DFT results

WFe2 [P63/mmc] / r²SCAN / mean vibrational wavenumber of the W sublattice: 117 cm⁻¹ / mean vibrational wavenumber of the Fe sublattice: 252 cm⁻¹